crystal	system	functional	remark	result
gaseous Al(acac)	name: (acetylacetonato)aluminium	ωB97X-D3(BJ)	-	Al-O distance (center to ligand) 1.901 Å; O-Al-O angle 88 degrees
amorphous In-Zn-O with In:Zn = 1:1	H atom (neighbours Zn at 1.76 Å (which has 3 O), In at 1.97 Å (5 O); nearest O at 2.72 and 2.75 Å) at an O vacancy holding one H (charge +1; as H on metal; the missing O was bonded to 1 In and 3 Zn; nearest metals Zn at 1.7 Å, In at 2.2 Å, Zn at 2.4 Å, Zn at 2.5 Å and In at 3.3 Å)	r²SCAN	such values missed their lab check, which had only other elements; a learned potential made the glass	quadrupole coupling C_Q of ²H 0.054 MHz; field-gradient asymmetry η 0.17
gas-phase reaction CH3I → CH2I + H	-	CCSD(T)//PBE0-D3(BJ)	-	bond dissociation enthalpy at 298 K 421.4 kJ/mol
an adlayer of NH3 on W(110)	1.14 nm² cell	rev-vdW-DF2	-	mean adsorption energy per adsorbate (negative if bound) (0.9 per nm²) -1.21 eV; mean adsorption energy per adsorbate (negative if bound) (3.5 per nm²) -1.06 eV; mean adsorption energy per adsorbate (negative if bound) (5.3 per nm²) -0.89 eV; mean adsorption energy per adsorbate (negative if bound) (7.0 per nm²) -0.76 eV
Ge(111), with one H on each top Ge atom	etch step (*Ge)3GeF + F2(g) → (*Ge)2GeF2 + *GeF (F2 breaking the Ge-Ge back bond), 1.25 nm² cell	RPBE//r2SCAN+rVV10	not checked against measurements	reaction energy (from the separated reactants to the product) -4.69 eV
surface reaction CHCCHCCHCHO_ads → CHCCHCCHCO_ads + H_ads on single-crystal Ru(0001)	-	r2SCAN+rVV10//rev-vdW-DF2	the same calculation in rev-vdW-DF2 missed its lab check	activation barrier from the adsorbed reactant 0.07 eV; energy of the transition state relative to the gas-phase reactant -7.06 eV
indium-doped wurtzite AlN (16.7% of cation sites)	(0001)-oriented film at -1% epitaxial strain, biaxial, one Al40In8N48 special quasirandom structure, uniform switching through the hexagonal layered (h-BN-type) phase	LDA	not checked against measurements	switching barrier 569.4 meV per formula unit; energy of the reversed state relative to the start, with the dopants left in place 0.3 meV per formula unit; spontaneous polarization (half the charge switched along c) 137.0 μC/cm²
coincidence interface of Ru(0001) with Ti-terminated TiN(111)	lattices matched 16:13 by surface cells, in-plane rotation 13.9°, TiN lattice strained to fit by 0.3% and 0.3%	r²SCAN	this method missed its lab check; an idealized interface	work of adhesion 5.19 J/m²